{"formula": "ScAgF4", "sg": "P4/mmm", "xc": "r2SCAN", "lowest zone-center optical phonon frequency (negative if imaginary) [cm-1]": 88.01, "average electronic part of the relative permittivity": 2.872, "n_∞ (orientational average)": 1.695, "refractive index difference n_e − n_o": 0.012}
{"formula": "Sr2Ir3Au", "sg": "R-3m", "xc": "PET-OMat-S (machine-learned potential)", "lowest zone-center optical phonon frequency (negative if imaginary) [cm-1]": 34.77}
{"formula": "In4BSb5", "sg": "Imm2", "case": "+1% biaxial strain in the (001) plane, other dimensions held", "xc": "r2SCAN", "lowest zone-center optical phonon frequency (negative if imaginary) [cm-1]": 37.07}
{"formula": "Hg5SSeTe3", "sg": "R3m", "xc": "SOGGA", "lowest zone-center optical phonon frequency (negative if imaginary) [cm-1]": 14.94}
{"formula": "YMg2SbO6", "sg": "R3", "xc": "SevenNet-0 (machine-learned potential)", "lowest zone-center optical phonon frequency (negative if imaginary) [cm-1]": 165.9}
{"formula": "CdZn4S4Se", "sg": "Imm2", "xc": "r2SCAN", "lowest zone-center optical phonon frequency (negative if imaginary) [cm-1]": 50.29, "Tr(κ_L)/3 at room temperature [W/m-K]": 11.41, "average lattice thermal conductivity of the isotopically pure crystal at room temperature [W/m-K]": 11.91}
{"formula": "FeCoS2", "sg": "P-4m2", "case": "on the lattice of MnCoS2", "xc": "LDA", "lowest zone-center optical phonon frequency (negative if imaginary) [cm-1]": 242.5}
{"formula": "AuAsO4", "sg": "C2/c", "xc": "PBEsol", "remark": "doubtful: it relaxed to a cell whose proportions differ from the given one's by over 8%", "lowest zone-center optical phonon frequency (negative if imaginary) [cm-1]": 79.05, "Tr(κ_L)/3 at room temperature [W/m-K]": 8.302, "average lattice thermal conductivity of the isotopically pure crystal at room temperature [W/m-K]": 8.305}
{"formula": "Pt5Ga", "sg": "C2/m", "xc": "PBEsol", "lowest zone-center optical phonon frequency (negative if imaginary) [cm-1]": 44.58}
{"formula": "Ruddlesden-Popper Ba2SnO4", "sg": "I4/mmm", "xc": "r2SCAN+D3(BJ)", "lowest zone-center optical phonon frequency (negative if imaginary) [cm-1]": 92.96, "average electronic part of the relative permittivity": 3.990, "n_∞ (orientational average)": 1.998, "refractive index difference n_e − n_o": 0.030}
{"formula": "ZrCu2Ni2Ga", "sg": "Imm2", "case": "-0.5% biaxial strain in the (001) plane", "xc": "r2SCAN", "lowest zone-center optical phonon frequency (negative if imaginary) [cm-1]": 74.69}
{"formula": "Ti2InC MAX phase", "case": "uniaxial strain ∥ [0001]: -1.5%", "xc": "HSE06", "lowest zone-center optical phonon frequency (negative if imaginary) [cm-1]": 71.63}
{"formula": "NH4I", "sg": "Imm2", "xc": "PBEsol", "lowest zone-center optical phonon frequency (negative if imaginary) [cm-1]": -74.53, "average electronic part of the relative permittivity": 2.935, "n_∞ (orientational average)": 1.713, "observed": "NH4I (rock-salt (B1), Fm-3m): refractive index = 1.7007 (at 589 nm)"}
{"formula": "LaCuO2", "sg": "P6_3/mmc", "xc": "r2SCAN", "lowest zone-center optical phonon frequency (negative if imaginary) [cm-1]": 30.36, "average electronic part of the relative permittivity": 4.569, "n_∞ (orientational average)": 2.138, "refractive index difference n_e − n_o": -0.134}
{"formula": "silver tetracyanoborate", "sg": "P-43m", "case": "uniaxial strain ∥ [001]: -2%", "xc": "PBEsol", "lowest zone-center optical phonon frequency (negative if imaginary) [cm-1]": 52.93, "average electronic part of the relative permittivity": 2.635, "n_∞ (orientational average)": 1.623, "refractive index difference n_e − n_o": -0.015}
{"formula": "Au5Ag", "sg": "Cmmm", "case": "uniaxial strain ∥ [010]: +0.5%", "xc": "r2SCAN", "lowest zone-center optical phonon frequency (negative if imaginary) [cm-1]": 58.48}